Simulation summary

crystal & system & theory & remark & electron affinity [eV] \\
\hline
Sn3PbO4 & sheet, +1.6% uniaxial strain in its plane, at right angles to a shortest lattice vector & HSE06@PBE & doubtful & 2.48 \\
NiBrI & 2D sheet & WC & doubtful & 4.70 \\
Bi$_{2}$Ga$_{2}$As$_{3}$Br$_{3}$ & 2D sheet & vdW-DF-cx & doubtful & 4.96 \\
CaGeBr$_{5}$Cl & 2D sheet & DFT (PBEsol) & - & 5.39 \\